HSEsol gives La3YLu4O12 (Pm) (remark: doubtful: it includes the strain energy of another functional's geometry) an enthalpy of mixing ΔH_mix from the Pnma end members LaLuO3 and YLuO3 of 5.590 meV atom⁻¹.